DFT results

Within LDA, ZnGa4As4S [No. 160] is found to have a mean electron mass of 0.04 electron masses.